hexagonal hafnium(0001)/cubic sodium sulfide (111) interface by r2SCAN+rVV10 (remark: this method failed a lab check: work of separation) → separation work 0.752 J/m²
P-62m Pt2Ge(10-10) on Pm-3n Nb3Te(111) by r2SCAN+rVV10 → separation work 4.30 J/m², closest atomic contact across the interface 2.67 Å, work function difference (film minus the substrate) 1.51 eV
tetragonal InGaP2(100) [zincblende (110)]/tetragonal BaZrN2(001) interface by r2SCAN+rVV10 → separation work 0.615 J/m², closest atomic contact across the interface 2.22 Å, interface dipole barrier 2.09 eV
cubic potassium chloride (100)/hexagonal cadmium selenide (10-10) interface by r2SCAN+rVV10 → separation work 0.254 J/m², closest atomic contact across the interface 2.68 Å, interface dipole barrier -1.23 eV
cubic lithium antimonide (111)/trigonal lanthanum oxysulfide (0001) interface by r2SCAN+rVV10 → separation work 0.858 J/m², closest atomic contact across the interface 1.85 Å, interface dipole barrier 0.641 eV
rhombohedral zinc carbonate (10-14)/tetragonal CuBSe2(110) interface by r2SCAN+rVV10 → separation work 0.716 J/m², closest atomic contact across the interface 1.45 Å, interface dipole barrier -0.409 eV
cubic sodium chloride (110)/hexagonal silicon nitride (10-10) interface, fit 2 by r2SCAN+rVV10 → separation work 0.928 J/m², closest atomic contact across the interface 2.17 Å, interface dipole barrier -1.07 eV
cubic cadmium selenide (100)/tetragonal rubidium azide (001) interface by r2SCAN+rVV10 → separation work 0.853 J/m², closest atomic contact across the interface 2.33 Å, interface dipole barrier 0.561 eV
Fm-3m Rb2S(110) on I4/mmm Na2HgO2(110) by r2SCAN+rVV10 → separation work 0.388 J/m², closest atomic contact across the interface 2.84 Å, interface dipole barrier -0.673 eV
cubic gold(100)/cubic gallium nitride (110) interface, fit 2 by r2SCAN+rVV10 (remark: this method failed a lab check: work of separation) → separation work 1.52 J/m²
Fm-3m ErAs(100) on F-43m ZnS(110) by r2SCAN+rVV10 (remark: this method failed a lab check: work of separation) → separation work 0.544 J/m²
cubic zirconium nitride (100)/hexagonal vanadium aluminum carbide (0001) interface by r2SCAN+rVV10 → separation work 2.80 J/m², closest atomic contact across the interface 2.07 Å, work function difference (film minus the substrate) -2.68 eV